Crystal & Case & Theory & Remark & Electron affinity [eV] \\
\hline
PtS2 & sheet, two layers, parallel, S over a deeper S & GGA-PBE & - & 4.72 \\
InTe & sheet, two layers, turned 180°, Te over In & r²SCAN & - & 4.02 \\
PbHgTe$_2$ & ultrathin sheet, bilayer, one layer rotated by 180°, Te directly above Te & rev-vdW-DF2 & doubtful & 4.94 \\
InS & ultrathin sheet, bilayer, 0° twist, S atop In & PBE0@PBE & - & 4.14 \\
MoSTe & ultrathin sheet, bilayer, 0° twist, Te atop S & LDA & doubtful & 5.92 \\
WSe$_2$ & ultrathin sheet, 2L, θ = 180°, Se-over-hollow registry & HSE06@PBE & - & 3.29 \\
InGaSeTe & sheet, two layers, parallel, Se over a hollow & PBE0@PBE & doubtful & 4.07 \\
Bi$_2$Se$_2$Te & ultrathin sheet, double layer, interlayer rotation 180°, Se at the Te top site & r²SCAN+D3(BJ) & - & 4.69 \\